Calculated properties

With PBEsol (partly with r²SCAN force constants) + T-matrix and Boltzmann transport, we obtain for Ga substituting for C (Ga_C) in 3C-silicon carbide (No. 216) (charge state +2, 3 unpaired electrons, free-carrier scattering neglected, defect concentration 1 × 10²⁰ cm⁻³) (remark: the same calculation in r2SCAN missed its lab check on dopants that give free carriers; the defect's scattering is probably a little low; leaves out scattering by the defect's spin or reorientation; from a small supercell, whose images affect the defect strongly) an average rate of phonon scattering by defects at 2 THz from bond-stiffness changes alone of 0.27 ns⁻¹, an average rate of phonon scattering by defects at 3 THz from bond-stiffness changes alone of 1.5 ns⁻¹, an average rate of phonon scattering by defects at 4 THz from bond-stiffness changes alone of 6.0 ns⁻¹, an average rate of phonon scattering by defects at 6 THz from bond-stiffness changes alone of 210 ns⁻¹, an average rate of phonon scattering by defects at 8 THz from bond-stiffness changes alone of 150 ns⁻¹ and an average rate of phonon scattering by defects at 12 THz from bond-stiffness changes alone of 110 ns⁻¹.